{"compound": "CaSn2S3", "space_group": "I4/mmm", "method": "HSE06", "reflectance at 589 nm [%]": 39.93, "n(589 nm)": 3.771, "extinction coefficient k at 589 nm": 1.532, "n(193 nm)": 1.710, "extinction coefficient k at 193 nm": 1.562}
{"compound": "tetragonal CdSr2O3", "space_group": "No. 139", "method": "SevenNet-l3i5+D3(BJ) (machine-learned potential)", "incompressibility [GPa]": 89}
{"compound": "hexagonal cesium dibromoiodide", "space_group": "No. 194", "method": "PBEsol", "remark": "without LO-TO splitting", "highest phonon wavenumber at q = 0 (without LO–TO splitting) [cm^-1]": 207}
{"compound": "monoclinic CaSr2BaSe4", "space_group": "No. 10", "system": "-3% uniaxial strain along [100]", "method": "r2SCAN", "strain energy Es [meV/atom]": 5.472, "uniaxial stress (tension positive) [GPa]": -1.837}
{"compound": "orthorhombic Rh2Ta", "space_group": "No. 63", "system": "-1.2% biaxial strain in the (010) plane", "method": "r2SCAN", "remark": "without LO-TO splitting", "highest phonon wavenumber at q = 0 (without LO–TO splitting) [cm^-1]": 236}
{"compound": "tetragonal In2MgGeN4", "space_group": "No. 121", "method": "LAK", "average volume per atom [Å³/atom]": 14.0}
{"compound": "Ti3Fe2Ga3", "space_group": "P-62m", "method": "MACE-MPA-0 (machine-learned potential)", "single-crystal elastic constant C44 [GPa]": 72.04, "Hill-averaged Poisson ratio": 0.270, "polycrystalline longitudinal sound velocity [km s⁻¹]": 5.402, "transverse acoustic velocity vT in polycrystalline form [km s⁻¹]": 3.033, "ΘD (elastic) [K]": 415.2}
{"compound": "monoclinic magnesium metavanadate", "space_group": "No. 12", "system": "+1.6% biaxial strain in the (001) plane", "method": "PBEsol", "remark": "doubtful: this method may have relaxed the cell to another structure than the given one", "strain energy Es [meV/atom]": 1.048, "mean in-plane normal stress in the tension-positive convention [GPa]": 0.851}
{"compound": "tetragonal calcium tungstate", "space_group": "No. 88", "method": "LDA", "calculated band-gap energy [eV]": 3.93}
{"compound": "cubic Al4LaY", "space_group": "No. 216", "method": "PET-OMat-S (machine-learned potential)", "ΔEf [eV/atom]": -0.50}
{"compound": "tetragonal GaAuBa4", "space_group": "No. 123", "method": "SG4", "average volume per atom [Å³/atom]": 40.4}
{"compound": "Mn4Co4BiSb3", "space_group": "P-43m", "method": "PBEsol", "average volume per atom [Å³/atom]": 16.0}
{"compound": "LuCuO2", "space_group": "P63/mmc", "method": "HLE16", "remark": "doubtful", "direction-averaged hole mass mh (harmonic mean) [m_0]": 6.221}
{"compound": "monoclinic Ba4SiGeS4Se4", "space_group": "No. 6", "system": "-0.75% uniaxial strain along [010]", "method": "PBEsol", "lowest zone-center optical phonon frequency (negative if imaginary) [cm^-1]": 47.71, "average high-frequency dielectric constant": 5.660, "orientationally averaged refractive index in the long-wavelength limit": 2.379}
{"compound": "monoclinic MnCa3C4", "space_group": "No. 12", "method": "HSEsol", "net magnetic moment μ [μB per atom]": 0.33}
{"compound": "tetragonal RuPdCaGe2", "space_group": "No. 119", "method": "r2SCAN", "calculated density [g/cm³]": 7.185, "average nearest-neighbor distance ⟨dNN⟩ [Å]": 2.612, "unit-cell parameter a [Å]": 4.154, "length of lattice vector c [Å]": 10.52, "⟨dNN⟩ (Pd site, 4-fold coordination) [Å]": 2.460}
{"compound": "trigonal In4NAs3", "space_group": "No. 156", "system": "at 6 GPa", "method": "r2SCAN+SOC", "near-Fermi-level density of states (DOS, window half-width ≈ 0.2 eV) [states/eV per atom]": 0.064}
{"compound": "monoclinic BiLaCs2Se4", "space_group": "No. 10", "method": "PBEsol", "electron effective mass m* [m_0]": 0.32}
{"compound": "monoclinic ZrBa2Li2Se5", "space_group": "No. 12", "method": "rSCAN", "remark": "doubtful: it includes the strain energy of another functional's geometry", "ΔEf [eV/atom]": -1.87}
{"compound": "orthorhombic MoWTa2As4", "space_group": "No. 38", "method": "rev-vdW-DF2", "near-Fermi-level density of states (DOS, window half-width ≈ 0.2 eV) [states/eV per atom]": 0.420}
{"compound": "tetragonal NiCuP", "space_group": "No. 129", "method": "revTPSS", "average volume per atom [Å³/atom]": 11.8}
{"compound": "Nb3Te2", "space_group": "I4/mmm", "system": "-2% biaxial strain in the (001) plane", "method": "r2SCAN+D3(BJ)", "(001) out-of-plane strain [%]": 1.342}
{"compound": "orthorhombic potassium chromite", "space_group": "No. 63", "method": "PBEsol+U", "net magnetic moment μ [μB per atom]": 0.00}
{"compound": "trigonal Tl3Pd2", "space_group": "No. 164", "method": "HSE06", "near-Fermi-level density of states (DOS, window half-width ≈ 0.2 eV) [states/eV per atom]": 0.253}